Computed values

orthorhombic Ca₃PbSe₄ in Pmmm, No. 47, gap: HSE06, wavelength: 589, thickness: 500 / r2SCAN with independent particles and HSE06's gap, at 589 nm / refractive index at 589 nm (for photon energies below the direct gap): 2.93 / Δn at 589 nm (for hν < direct Eg): 0.570
monoclinic CrMo₇Br₁₆Cl₈ in Cm, No. 8, gap: HSE06, wavelength: 589, thickness: 500 / r2SCAN+U+rVV10 with independent particles and HSE06's gap, at 589 nm / refractive index at 589 nm (for photon energies below the direct gap): 2.21 / Δn at 589 nm (for hν < direct Eg): 0.246
Ga4V2O9 in C2/m, gap: HSE06, wavelength: 589, thickness: 500 / r2SCAN+U with independent particles and HSE06's gap, at 589 nm / refractive index at 589 nm (for photon energies below the direct gap): 1.96 / Δn at 589 nm (for hν < direct Eg): 0.061
monoclinic B₄C in Cm, No. 8, gap: HSE06, wavelength: 589, thickness: 500 / r2SCAN with independent particles and HSE06's gap, at 589 nm / refractive index at 589 nm (for photon energies below the direct gap): 2.66 / Δn at 589 nm (for hν < direct Eg): 0.056
orthorhombic ScVO₃ in Ibca, No. 73, gap: HSE06, wavelength: 589, thickness: 500 / r2SCAN+U with independent particles and HSE06's gap, at 589 nm / refractive index at 589 nm (for photon energies below the direct gap): 2.16 / Δn at 589 nm (for hν < direct Eg): 0.086
rhombohedral BiZn₂FeTi₂(PO₄)₆ in R3, No. 146, gap: own, wavelength: 589, thickness: 500 / r2SCAN+U with independent particles and r2SCAN+U's gap, at 589 nm / refractive index at 589 nm (for photon energies below the direct gap): 2.05 / Δn at 589 nm (for hν < direct Eg): 0.035
tetragonal LiMgGaF₆ in P4₂nm, No. 102, gap: HSE06, wavelength: 589, thickness: 500 / r2SCAN+rVV10 with independent particles and HSE06's gap, at 589 nm / refractive index at 589 nm (for photon energies below the direct gap): 1.42 / Δn at 589 nm (for hν < direct Eg): 0.019